First-principles data

HSE predicts that Au-site Co in AuTlS₂ (P4/mbm) (1 out of 8) (remark: doubtful: it includes the strain energy of another functional's geometry) has an energy of substitution of -1.0 eV.

MS-PBEl gives Pt-site Pd in Pt₂Cu₅Ge (Pbam) (1 out of 8) (remark: doubtful: it includes the strain energy of another functional's geometry) an energy of substitution of 0.1 eV.

PET-OMAD-S (machine-learned potential) gives Ta substituting for W (site 2 of 3) in W3MoCrN5 (P3m1) (1 in 12) an energy of substitution of -2.2 eV.

r²SCAN+D3(BJ) gives S-site Se (site 1 of 3) in Ga₄TeS₃ (Cm) (1 out of 12) an energy of substitution of 0.2 eV.

GGA-PBEsol predicts that Cd-site Nb in chalcopyrite CdGeAs₂ (1 out of 10) has an energy of substitution of 1.6 eV.

HSE predicts that Nb substituting for Zr in ZrTiZnGa (I-4m2) (1 in 8) has an energy of substitution of 0.2 eV.

HSE gives Hf-site Zr in HfTiGe (P4/nmm) (1 out of 8) an energy of substitution of -0.2 eV.

r²SCAN gives Mg-site Zr (4-fold site) in Mg₂SiO₄ (Cmc2₁) (1 out of 12) an energy of substitution of 3.6 eV.

r²SCAN+SOC gives Cd substituting for Al in Zr6AlC4 (P21/m) (1 in 4) (remark: doubtful: it includes the strain energy of another functional's geometry) an energy of substitution of 0.9 eV.

HSE gives Ga-site Sn in MAX-phase Nb₂GaC (1 out of 8) an energy of substitution of 0.5 eV.

r²SCAN predicts that Ir-site Sn in Hf₂ZrIrN (Cmcm) (1 out of 6) has an energy of substitution of 1.9 eV.

HSE gives Si substituting for Ge in Ba4GeP (Fddd) (1 in 4) (remark: doubtful: it includes the strain energy of another functional's geometry) an energy of substitution of 0.5 eV.